With rev-vdW-DF2, we obtain for the reaction Co(EtCp)* → Co(cyclo[C(CHCH3)CHCHCHCH])* + H* on Co/Si-terminated CoSi2(110) (remark: this method missed its lab check) an E_a from the adsorbed reactant of 0.65 eV.

Calculations on the reaction CHCHC* → CHCC* + H* on Si-terminated ZrSi2(021) (axes c < a < b) with rev-vdW-DF2 (remark: this method missed its lab check; a much lower path may exist) yield an E_a from the adsorbed reactant of 1.46 eV.

With rev-vdW-DF2, we obtain for the reaction CH3OH* → CH3* + OH* on Ru(10-15) precovered with 1.8 (Cp) per nm² (1.69 nm² cell) (remark: this method missed its lab check on clean surfaces' barriers) an E_a from the adsorbed reactant of 1.44 eV, a reverse reaction barrier with respect to separately adsorbed products of 3.12 eV and an apparent activation energy relative to the gas-phase reactant of 0.62 eV.

Calculations on Ir(acac)3* → Ir(acac)2* + acac* on Al-precovered Ir(111) (11.2 Al/nm²) (1.61 nm² cell, acac: acetylacetonate) with r2SCAN+rVV10//rev-vdW-DF2 (remark: the same calculation in rev-vdW-DF2 missed its lab check on clean surfaces' barriers; the surface itself rearranges; the layer rearranges into a higher form than its reference, and a lower one may exist; the search may have missed a lower arrangement of the layer; DFT didn't follow the whole path) yield an E_a from the adsorbed reactant of 0.51 eV and an apparent activation energy relative to the gas-phase reactant of -3.69 eV.

Calculations on the reaction Hf(N(CH3)2)2Cp(NH)* → Hf(N(CH3)2)2(Cp)* + NH* on Hf/N-terminated HfN(100) with rev-vdW-DF2 (remark: this method missed its lab check; the barrier may be far too high, as the path may not begin at the reactant's lowest pose; only an estimate, as no saddle converged) yield an E_a from the adsorbed reactant of 1.76 eV.

With RPBE//rev-vdW-DF2, we obtain for the reaction AlH2(Me-amd)* → AlH(Me-amd)* + H* on Al-terminated NiAl(100) (Me-amd: N,N'-dimethylacetamidinate) an E_a from the adsorbed reactant of 0.55 eV and an apparent activation energy relative to the gas-phase reactant of -1.46 eV.

With RPBE//rev-vdW-DF2, we obtain for H transfer from adsorbed SiHCl3 to the surface, leaving adsorbed SiCl3, on Si-terminated C54-TiSi2(111) already bearing 4.4 CH3CH(CH3)O per square nanometer (1.36 nm² cell) (remark: the surface itself rearranges; the layer rearranges into a lower form than its reference; the layer has a lower arrangement that the search missed; the barrier may be too high, as the path starts above the reactants' lowest state; counts from the reactant's rearranged layer; the top may be too high, as its layer is in a higher form than the reactant's; the search may have missed a lower arrangement of the layer; the barrier may be too low, as DFT didn't follow the whole path; the reactant is unbound in this method, so this means little) an E_a from the adsorbed reactant of 2.29 eV.

Calculations on the surface reaction AlH(CH3)2(ads) → Al(CH3)2(ads) + H(ads) on Al/Rh-terminated RhAl(110) initially covered with CH2CHCH2 at 3.0 per nm² (1.01 nm² cell) with r2SCAN+rVV10//rev-vdW-DF2 (remark: the same calculation in rev-vdW-DF2 missed its lab check on clean surfaces' barriers) yield an E_a from the adsorbed reactant of 0.16 eV, a reverse reaction barrier with respect to separately adsorbed products of 0.34 eV and an apparent activation energy relative to the gas-phase reactant of -2.60 eV.